First-principles data

Within r2SCAN+rVV10, antiparallel bilayer MgCl₂ with AbC AcB stacking (stacking sequence read from the bottom up, capital letters denote anions) (remark: not checked against measurements; the conduction edge is a shallow state that may depend on the vacuum's width) is found to have an E_C(Γ) − E_vac,top of -1.766 eV, a CBM weight on layer 1 from the bottom of 51 % and a CBM weight on layer 2 from the bottom of 49 %.